Computed values

At the r2SCAN+rVV10 level, the reaction Sn-O-H* + SiMe3(NMe2) → Sn-O-SiMe3* + HNMe2 (next cycle's ligand exchange; following O-H* + SnCl4 → O-SnCl3* + HCl and then O-SnCl3* + H2O → O-SnCl2(OH)* + HCl and then O-SnCl2(OH)* + H2O → O-SnCl(OH)2* + HCl and then O-SnCl(OH)2* + H2O → O-Sn(OH)3* + HCl; the grafted Sn is bonded to one O and one OH of the surface) on α-cristobalite SiO2(101) surface with 4.9 single silanol groups/nm² (1.63 nm² cell) (remark: the reference surface relaxed to a lower form; the saddle covers only a later part of the step; the starting fragment isn't quite the equation's; charges from the smooth valence density) shows a Bader charge of the reacting O atom at the transition state of -1.39 e, a Bader charge of the reacting H atom at the transition state of 0.51 e, a Bader charge of the reacting Si atom at the transition state of 2.84 e and a Bader charge of the reacting N atom at the transition state of -1.30 e.